crystal; space group; system; theory; result
Y₂NBi; P4/nmm; biaxially strained by -1% in the (110) plane; r2SCAN; "unit-cell edge length a 4.530 Å; lattice constant c 8.972 Å; D_calc 7.230 g cm⁻³; mean nearest-neighbour distance 2.488 Å; d_min(Bi–first shell) 3.184 Å; maximum first-shell bond length around bismuth 3.855 Å"
CsKWO₂F₄; Cm; -; r2SCAN; "unit-cell edge length a 10.93 Å; b-axis lattice constant 5.966 Å; D_calc 4.751 g cm⁻³; mean nearest-neighbour distance 2.101 Å; ∠(a, c) of the conventional cell 91.44 °; d_min(O–first shell) 1.792 Å"
Li₂GeSe₂Te; Imm2; biaxially strained by +3% in the (001) plane; r2SCAN; "unit-cell edge length a 4.251 Å; b-axis lattice constant 12.66 Å; lattice constant c 5.900 Å; D_calc 3.893 g cm⁻³; mean nearest-neighbour distance 2.458 Å; d_min(Te–first shell) 2.692 Å"
Li₇TaO₆; R3; -; r2SCAN; "unit-cell edge length a 5.516 Å; lattice constant c 14.57 Å; D_calc 4.222 g cm⁻³; mean nearest-neighbour distance 1.916 Å; d_min(Ta–first shell) 1.985 Å; maximum first-shell bond length around tantalum 2.028 Å"
KNaAl₂Si₂; P4mm; -; r2SCAN; "unit-cell edge length a 4.160 Å; lattice constant c 8.076 Å; D_calc 2.046 g cm⁻³; mean nearest-neighbour distance 2.779 Å"
SnSiO₄; Cmmm; -; r2SCAN; "unit-cell edge length a 6.254 Å; b-axis lattice constant 6.426 Å; lattice constant c 2.950 Å; D_calc 5.903 g cm⁻³; mean nearest-neighbour distance 1.834 Å; d_min(Sn–first shell) 2.016 Å"
BaScAuTe₃; P2₁/m; -; PBEsol; "unit-cell edge length a 8.532 Å; b-axis lattice constant 4.316 Å; D_calc 7.134 g cm⁻³; mean nearest-neighbour distance 2.922 Å; ∠(a, c) of the conventional cell 106.3 °"
Rb₃K₃TeS₂Se₃; R3; +0.75% uniaxial deformation along [11̄00]; HSE06; "unit-cell edge length a 9.239 Å; lattice constant c 18.54 Å; D_calc 2.933 g cm⁻³; mean nearest-neighbour distance 2.872 Å; d_min(Rb–first shell) 3.519 Å; maximum first-shell bond length around rubidium 4.488 Å"